Calculated properties

| Crystal | Symmetry | System | Theory | Remark | Result |
|---|---|---|---|---|---|
| a-SiO2 slab with 4.1 surface OH per nm² | - | reaction O-H* + AlEt3 → O-AlEt2* + C2H6 (AlEt3 = triethylaluminium), 1.45 nm² periodic slab model | ωB97M-V//r2SCAN+rVV10 | not checked against measurements; one patch of a glass that a learned potential made; the slab has a lower form | reaction energy (from the separated reactants to the adsorbed products) -2.92 eV; reaction energy (from the separated reactants to the separated products) -2.67 eV; desorption energy of the gaseous product 0.26 eV |
| dissociation of adsorbed AlH(N(CH3)2) into adsorbed AlH and adsorbed N(CH3)2 on Al/Rh-terminated RhAl(110) | - | - | rev-vdW-DF2 | this method missed its lab check | activation barrier from the adsorbed reactant 0.94 eV |
| CO⁺ + Mo(CO) + 2e⁻ fragmentation channel of gas-phase Mo(CO)2 under electron impact | - | - | ωB97M-V//ωB97X-D3(BJ) | not checked against measurements; a ground state's spin is unsure | thermochemical threshold energy at 0 K 15.81 eV |
| polar orthorhombic (Pca21) ZrO2 with Lu on 6.25% of the cation sites and Ta on 6.25% of the cation sites | - | stress-free, one quasi-random Zr28Lu2Ta2O64 cell, lowest unconstrained path found for polarization reversal in 32 formula units | r2SCAN+rVV10 | - | volume per cation site (at the transition state) 33.97 Å³; computed band gap (at the transition state) 4.28 eV |
| alpha-Al2O3 | R-3c | W on Al's site | r2SCAN | the spin is unsure | unpaired electrons (charge -3) 0.0; unpaired electrons (charge -4) 1 |
| InP | F-43m | Si on In's site at the P core of the 90° Shockley partial, Burgers vector 1/6⟨112⟩, line along ⟨110⟩, glide plane (111), core structure: glide set, with the double-period reconstruction, one defect per 16.7 Å of line | r2SCAN | this method missed its lab check in Si; includes the potential of a charged line, which depends on the cell | binding energy to the dislocation (positive if they attract, Fermi level 0.49 eV above the valence band) 0.27 eV; binding energy to the dislocation (positive if they attract, Fermi level 1.03 eV above the valence band) 0.82 eV |
| amorphous InGaZnO4 generated with a cooling rate of 3 K/ps | - | O atom (bonded to 3 In and 1 Zn; 3.47 Å from the defect) at interstitial H (charge +1; as a hydroxyl; nearest metals Zn at 2.5 Å, In at 2.6 Å, Ga at 2.9 Å, Zn at 2.9 Å and Zn at 3.1 Å) | r2SCAN | such values missed their lab check; a learned potential made the glass; includes a lasting rearrangement of the glass | quadrupole coupling C_Q of ¹⁷O -3.10 MHz; field-gradient asymmetry η 0.42 |
| gas-phase electron-impact dissociative ionization SeH + e⁻ → H⁺ + Se + 2e⁻ | - | - | r2SCAN-D4//ωB97X-D3(BJ) | not checked against measurements | thermochemical threshold energy at 0 K 16.86 eV |
| surface step SiIOH(ads) → OH(ads) + SiI(ads) on CsCl-structured RuSi(110) with mixed Ru/Si termination | - | - | harmonic transition-state theory on rev-vdW-DF2 | this method missed its lab check on barriers; the saddle has no imaginary mode on a rigid slab | log10 of the forward rate constant in s⁻¹ (200 °C) 1.9; log10 of the forward rate constant in s⁻¹ (300 °C) 3.6; log10 of the forward rate constant in s⁻¹ (400 °C) 4.9; log10 of the backward rate constant in s⁻¹ (300 °C, per site at unit coverages) 9.9 |
| free pair of neutral beryllium and silver atoms | - | lowest-energy state found, with respect to the isolated atoms | scalar-relativistic Hartree-Fock | not checked against measurements | interaction energy (1.5 Å apart) 4.067 eV; interaction energy (1.6 Å apart) 2.606 eV; interaction energy (1.8 Å apart) 0.879 eV; interaction energy (2 Å apart) 0.052 eV |
| reaction [Sn(OH)4(H2O)2] (distorted octahedral, S = 0) → [Sn(OH)4(H2O)] (trigonal bipyramidal, S = 0) in water | - | liquid water as the balancing species | ωB97M-V/SMD//B3LYP-D4 with no outer waters | not checked against measurements | standard Gibbs energy change at 25 °C 6.1 kJ/mol |
| bare (010) surface of NiSi (space group Pnma, b < a and b < c) | - | intact adsorbed SiH3Cl, at a coverage of 0.89/nm² | r2SCAN on r2SCAN+rVV10 geometries | the thin slab distorts; the surface is metastable, as it has a lower form; partly dissociated, with a bond stretched by over 18%; at best metastable, as a reacted form is lower | work function with the adsorbate 4.86 eV |
| the gas-phase dissociative ionization e⁻ + AlMe2(O2CH) → AlMe(O2CH)⁺ + CH3 + 2 e⁻ | - | - | CCSD(T)//ωB97X-D3(BJ) | not checked against measurements | thermochemical threshold energy at 0 K 10.02 eV |
| Si-Si bond-breaking attack of OH⁻(aq) on the Si(SiH3)(OH)2-SiH3 cluster model of silicon | - | extra explicit waters: 3, etchant: 1 M, mechanism: associative | ωB97M-V/SMD//B3LYP-D4 | this method missed its lab check | Gibbs energy of the reactant complex relative to the separated reactants (25 °C) -10.8 kJ/mol; Gibbs energy of the first transition state relative to the separated reactants (Si-O forms, 25 °C) 33.4 kJ/mol; Gibbs energy of the first intermediate relative to the separated reactants (adduct, 25 °C) 8.1 kJ/mol; Gibbs energy of the second transition state relative to the separated reactants (Si-Si breaks, 25 °C) 10.3 kJ/mol; Gibbs energy of the second intermediate relative to the separated reactants (with the bond broken and a new group on the center, 25 °C) -27.8 kJ/mol; Gibbs energy of the third transition state relative to the separated reactants (H transfer, 25 °C) -15.8 kJ/mol |
| reactant complex of the gas-phase oxidative addition Ir(Me-amd)(CO) + HCl → IrH(Me-amd)Cl(CO) | - | singlet; Me-amd: N,N'-dimethylacetamidinate | ωB97X-D3(BJ) | - | Cl-H distance (bond that the reaction breaks) 1.29 Å; Cl-H Mayer bond order (bond that the reaction breaks) 0.93; Ir-Cl distance (bond that the reaction forms) 2.37 Å; Ir-Cl Mayer bond order (bond that the reaction forms) 0.49; Ir-H distance (bond that the reaction forms) 2.96 Å; Ir-H Mayer bond order (bond that the reaction forms) 0.02 |
| gaseous Cu(mmp) | - | mmp: 1-methoxy-2-methyl-2-propoxo | ωB97M-V//PBE0-D3(BJ) | - | ground-state spin multiplicity 1 |
| gaseous SiBr | - | name: bromosilylidyne radical | ωB97X-D3(BJ) | - | Si-Br distance 2.221 Å |
| wurtzite-type Al0.75Sc0.25N with zinc substituted on 2.08% and zirconium on 2.08% of the cation sites | - | zero stress, one Al34Sc12ZrZnN48 special quasirandom structure (SQS) | r2SCAN | the same calculation in r2SCAN+rVV10 missed its lab check | optical permittivity perpendicular to c 4.89; optical permittivity along c 5.10 |
| a shorted capacitor of polar (Pca21) Hf0.5Zr0.5O2 (111) between Pd(111) electrodes | - | 6 cation planes thick, ordered alloy, fcc Pd strained to fit the film, abrupt single-domain model, polarization counted from cubic fluorite | LDA on r2SCAN+rVV10 geometries | the same calculation in HSE06 missed its lab check | electron barrier (interface that the polarization points away from) 2.03 eV; electron barrier (interface that the polarization points toward) 1.87 eV; hole barrier (interface that the polarization points away from) 1.94 eV; hole barrier (interface that the polarization points toward) 2.10 eV |
| reaction N(CH3)2* + HI* → HN(CH3)2* + I* on W(110) | - | - | optB88-vdW//rev-vdW-DF2 | not checked against measurements | reaction energy (each species adsorbed separately) -1.69 eV |
| a-InGaZnO (In:Ga:Zn = 10:1:1) | - | O atom (bonded to 3 In and 1 Zn; 3.09 Å from the defect) at interstitial H (charge -1; as H on metal; nearest metals Zn at 1.8 Å, In at 2.0 Å, In at 2.1 Å, Zn at 3.2 Å and In at 3.3 Å) | r2SCAN | not checked against measurements; a learned potential made the glass; usually not the lowest form at this charge; without the cell's charged background, about 0.2 eV higher per unit of positive charge; with the core hole its sign may differ | initial-state O 1s binding-energy shift (relative to its element's mean in the defect-free film) 0.12 eV; initial-state O 1s binding-energy shift (relative to the same atom without the defect) -0.04 eV |
| ferroelectric lithium niobate | R3c, No. 161 | hydrogen in an interstitial position | HSE06 | a lower state may be missing; the host's gap is unsure; not checked against measurements | transition level above valence band (+1/0) 4.51 eV; transition level below conduction band (+1/0) 0.72 eV |
| gaseous GaC8H17O2, the monomer of Ga2(C4H7O2)2(Et)4 (C4H7O2 has SMILES CC(=O)C(C)[O-]) | - | from the crystal with space group P-1, 2 formula units per primitive cell, hypothetical packing copied from the Al analogue, an ordered model of a disordered crystal | rev-vdW-DF2 | - | dipole moment 3.66 D |
| gaseous Hf(MeCp)⁻ | - | triplet, anion of: (methylcyclopentadienyl)hafnium | ωB97M-V//ωB97X-D3(BJ) | a ground state's spin is unsure; more diffuse functions might bind the anion more | electronic energy of the singlet relative to the triplet 0.11 eV |
| HZO (HfZrO4) | Pc, No. 7 | magnesium at the hafnium position complexed with nitrogen at the oxygen position, polar orthorhombic phase, Hf and Zr in alternate (001) planes, charge -1, on the O site with 2 Hf at 2.04 to 2.14 Å and 1 Zr at 2.17 Å, atom: Mg with 6 O at 1.97 to 2.45 Å and 1 N at 2.27 Å, part of the defect | HSE06 ΔSCF on r2SCAN geometries | such values missed their lab check, which had only other elements; the frozen core may make Mg's shifts 10 to 20% too large | core-level Mg 2p binding-energy shift (relative to Mg on Hf's site at charge -2) -0.17 eV |
| amorphous Si3N4 surface with 4.3 NH2 nm⁻² and 4.3 NH nm⁻² | - | bis(ethylcyclopentadienyl)ruthenium adsorbed on a full inhibitor layer of butanoic acid (bound by nPrCOOH + NH2* → C4H7O2* + NH3; 4.3 per nm²), less one molecule per cell,, supercell area 1.16 nm², p_gas = 10 Pa | transition-state theory on ωB97M-V//r2SCAN+rVV10 | not checked against measurements; one patch of a glass that a learned potential made; the slab has a lower form; with estimated vibrations | log10 of the equilibrium fractional coverage by the intact molecule, ignoring reactions (250 °C) -6.3 |
| the aqueous cleavage of the Si-Si bond of Si(SiH3)2(OH)-SiH3 (a cluster model of silicon) by HF2⁻ with NH4⁺ | - | 3 further explicit waters, etchant at 1 mol/L, its parts already together, an alternative to the lowest path found, associative path | r2SCAN-D4/SMD//B3LYP-D4 | this method missed its lab check; rough, as a constrained structure stands in for a saddle | Gibbs energy barrier at 25 °C (largest rise from the reactants or any minimum reached first) 82.8 kJ/mol |
| wurtzite AlN with Zn on 16.7% of the cation sites and Ti on 16.7% of the cation sites | - | (0001) film at -2% biaxial strain, one quasi-random Al32Zn8Ti8N48 cell | HSE06 on r2SCAN+rVV10 geometries | this method missed its lab check | computed band gap (counting any defect levels) 2.35 eV |
| monoclinic HfO2 | P21/c | C on O's site next to Si on Hf's site, charge +4, at a 3-fold site of O, C1 symmetry | HSE06 at r2SCAN's lattice | - | mean distance from C to 2 O neighbours (for the defect's C) 1.271 Å; mean distance from Si to 2 O neighbours (for the defect's Si) 1.717 Å |
| dissociation of adsorbed cyclo[CH2CHCHCHCHCH] into adsorbed C6H6 and H on the Ir(111) surface | - | - | optB88-vdW//rev-vdW-DF2 | the same calculation in rev-vdW-DF2 missed its lab check | activation barrier from the adsorbed reactant 0.54 eV |
| Si(110), with one H on each top Si atom versus amorphous SiO2 with 4.1 OH per nm² | - | initial uptake of BCl3 with no inhibitor, precursor partial pressure 10 Pa | transition-state theory on ωB97M-V//r2SCAN+rVV10 (no better than guessing on published processes) | r2SCAN+rVV10 missed its lab check on sticking probabilities; first steps on ideal surfaces, not a film's selectivity; one patch of a glass that a learned potential made; the limits are for a further step that takes 1 s or no time; the slab has a lower form; this approach missed its lab check on selectivity | lower limit of log10 of the uptake rate on H-terminated Si(110) over that on SiO2 (400 °C) -17.4; lower limit of log10 of the uptake rate on H-terminated Si(110) over that on SiO2 (500 °C) -15.1; lower limit of log10 of the uptake rate on H-terminated Si(110) over that on SiO2 (600 °C) -13.3; upper limit of log10 of the uptake rate on H-terminated Si(110) over that on SiO2 (400 °C) -9.1; upper limit of log10 of the uptake rate on H-terminated Si(110) over that on SiO2 (500 °C) -7.9; upper limit of log10 of the uptake rate on H-terminated Si(110) over that on SiO2 (600 °C) -6.9 |
| bare (110)-oriented molybdenum surface | - | O atom (bonded to N, and to Mo of the surface) of intact adsorbed N2O, at a coverage of 0.89/nm² | PBEsol ΔSCF on r2SCAN+rVV10 geometries | at best metastable, as a reacted form is lower | core-level O 1s binding energy (from the Fermi level, calibrated to one measured line) 530.88 eV |